DFT results

the reaction Ti(CH3)Cl3* + SiH3* → Ti(CH3)Cl2* + SiH3Cl* on Si-terminated C49-TiSi2(021) (axes a < c < b) was studied in harmonic transition-state theory on r2SCAN+rVV10//rev-vdW-DF2 (remark: the same calculation in rev-vdW-DF2 missed its lab check on barriers; the surface itself rearranges; the barrier may be too low, as DFT didn't follow the whole path; DFT didn't follow the whole path), where its common logarithm of the rate constant of the back reaction in s⁻¹ per site, at 300 °C and unit coverages equals 1.0.
Within HSE06-D3(BJ)//r2SCAN+rVV10, the reaction Si* + F* + Hhfac(g) → Si(hfac)* + HF(g) at a top Si atom (originally bonded to 3 O and 1 F) on crystalline SiO2 in the α-cristobalite form, (101) face, with 4.9 F atoms/nm² (1.63 nm² slab cell) (remark: not checked against measurements) is found to have a reaction energy of the ligand's uptake of 0.62 eV.
the aqueous cleavage of the Si-O bond of Si(OH)2F-OSiH3 (a cluster model of SiO2) by F⁻ with NH4⁺ (3 further explicit waters, etchant at 1 mol/L, its parts already together, associative path) was studied in LC-ωPBE-D3(BJ)/SMD//B3LYP-D4 (remark: this method missed its lab check), where its Gibbs free energy of the reactant complex relative to the separated reactants at 25 °C equals 6.9 kJ/mol, its ΔG of TS1 for Si-F bond formation at 25 °C with respect to the separate reactants equals 30.2 kJ/mol, its ΔG_IM relative to the sum of the isolated reactants (adduct intermediate, T = 25 °C) equals 9.5 kJ/mol, its free energy of the second transition state (Si–O bond breaking) relative to the isolated reactants at 25 °C equals 71.9 kJ/mol and its free energy of the product complex with respect to the isolated reactants at 25 °C equals 24.8 kJ/mol.
Within PBEsol on r2SCAN+rVV10 geometries, perovskite SrHfO3 with 1 Mg for Hf and 2 Nb for Hf in 8 formula units (lowest arrangement found, stress-free, space group P-1, pseudocubic axes a ≤ b ≤ c) (remark: not checked against measurements) is found to have an average strontium Born charge along a of 2.54 e, a mean Sr BEC along b of 2.51 e, a mean Born effective charge Z*_cc of Sr of 2.55 e, an average magnesium Born charge along a of 2.35 e, a mean Mg BEC along b of 2.72 e and a mean Born effective charge Z*_cc of Mg of 2.71 e.